[HSE06] ordered Cs0.5Rb0.5PbBr3 in I-42m: calculated VBM–CBM gap = 2.45 eV
[HSE06] Y2Se3Br in Immm: calculated VBM–CBM gap = 1.03 eV
[HSE06] LiCuAs2 in P2_1/c: calculated VBM–CBM gap = 0.00 eV
[DD-r²SCANH with spin-orbit coupling] CsLaZnTe3 in Cmcm: calculated VBM–CBM gap = 2.55 eV [measured: band gap = 2.12 eV (orthorhombic, approximate)]
[DD-r²SCANH with spin-orbit coupling] Mg2RuH4 in Cmcm: calculated VBM–CBM gap = 2.02 eV
[HSE06] KMn2PSe in I4mm: calculated VBM–CBM gap = 1.74 eV
[HSE06] CaZn(SeCN)4 in I-4: calculated VBM–CBM gap = 4.33 eV
[HSE06] K2Ga2O(BO3)2 in P321: calculated VBM–CBM gap = 5.76 eV
[HSE06] ilmenite-type CdGeO3: calculated VBM–CBM gap = 3.19 eV
[r2SCAN] RbKSiO3 in P2_1: calculated VBM–CBM gap = 4.51 eV
[HSE06] K2OsO2Cl4 in I4/mmm: calculated VBM–CBM gap = 3.22 eV
[G0W0 with spin-orbit coupling] ordered KSn0.5Ge0.5H3 in Pmc2_1: calculated VBM–CBM gap = 3.98 eV